Si(100)-(2×1), with one H on each dimer atom, etch step (*Si)2(*SiH)CF + HF(g) → (*Si)2CHF + *SiHF (HF breaking the C-Si dimer bond; C in place of the reacting Si atom), 1.18 nm² cell
functional: rev-vdW-DF2//r2SCAN+rVV10
remark: r2SCAN+rVV10 missed its lab check on barriers
activation barrier (from the adsorbed state): 1.54 eV
transition-state energy (relative to the separated reactants): 1.26 eV
reverse barrier: 3.27 eV